DFT results

Q: What does PBE give for NbZr2N3 (space group Immm)?
A: The density of states within about 0.2 eV of the Fermi level is 0.360 states/eV per atom, the Drude plasma energy (mean over directions) is 7.453 eV and the resistivity times mean free path, ρλ (mean over directions) is 7.510 10⁻¹⁶ Ω m².

Task: estimate the MS2 result for MoRhIr2 (space group P3m1).
Answer: density of states within about 0.2 eV of the Fermi level 0.868 states/eV per atom and mean Fermi velocity 4.543 10⁵ m/s

Q: What does r2SCAN give for rock-salt scandium monosulfide (space group Fm-3m) ((111) in-plane biaxial strain of +4.5%, no out-of-plane cell relaxation)?
A: The density of states within about 0.2 eV of the Fermi level is 0.576 states/eV per atom, the mean Fermi velocity is 6.666 10⁵ m/s, the energy relative to the unstrained cell is 47.10 meV/atom and the mean in-plane stress, positive in tension is 8.812 GPa.

Task: estimate the revPBE result for CrZrN2 (space group P4/mmm).
Answer: density of states within about 0.2 eV of the Fermi level 0.344 states/eV per atom, mean Fermi velocity 5.883 10⁵ m/s, spin polarisation near the Fermi level 17.71 % and largest spin moment on one atom 2.639 μB